1. AgIn2AsSe2 (I-4m2): r2SCAN+SOC volume 28.2 Å³ per atom
2. monoclinic La6Sb2BiAs3 (C2, No. 5): DFT (r2SCAN) volume 32.8 Å³ per atom
3. L12 Fe3Pt (Pm-3m), +2.4% biaxial strain in the (110) plane: TM calculated band gap 0.00 eV
4. orthorhombic Sr4SiGeO8 (F222, No. 22): hybrid DFT (HSE06) formation energy -2.83 eV per atom
5. BaLaNO (R3m): SCAN+rVV10 volume 19.7 Å³ per atom
6. monoclinic AlIn4As2NSb2 (Cm, No. 8): PET-OMat-S (machine-learned potential) (remark: doubtful: the cell and its end members may not have kept one structure) energy of mixing from In4AlAs3Sb2 and In4AlN3Sb2 in the Cm structure 82.00 meV/atom
7. triclinic ZnAgLiSiSe3Te (P1, No. 1): DFT (PBEsol) shear modulus (Hill average) 17.10 GPa, Young's modulus (Hill average) 45.58 GPa, Poisson's ratio (Hill average) 0.333, longitudinal speed of sound in a polycrystal 3.711 km/s, transverse speed of sound in a polycrystal 1.858 km/s
8. SrHe2TiF6 (Fm-3m), on the lattice of CaHe2TiF6: DFT (PBEsol) calculated smallest direct gap 5.197 eV
9. rhombohedral Mn2SrBa2O8 (R-3m, No. 166): DFT (r2SCAN) net magnetic moment 0.31 μB per atom
10. monoclinic Nb5Hf (C2/m, No. 12): DFT (r2SCAN) (remark: without LO-TO splitting) highest zone-center phonon frequency 185 cm⁻¹
11. rhombohedral Al2In2PSb3 (R3m, No. 160): DFT (r2SCAN) lowest optical phonon at the zone centre (negative if imaginary) 30.36 cm⁻¹, mean lattice thermal conductivity at 300 K 7.550 W/(m K), lattice thermal conductivity across the c axis at 300 K 9.042 W/(m K), mean lattice thermal conductivity at 300 K with a single isotope of each element 7.593 W/(m K)
12. Ru2CuAl (P4/mmm): DFT (PBEsol) (remark: without LO-TO splitting) highest zone-center phonon frequency 353 cm⁻¹